Task: estimate the r2SCAN result for a substitutional aluminum dopant neighboring an oxygen interstitial defect in diamond-cubic Ge [No. 227] (at the measured lattice, charge -1, Cs symmetry, atom: the defect's O, with 1 Al and 1 Ge as neighbours).
Answer: Al-O-Ge angle 135 degrees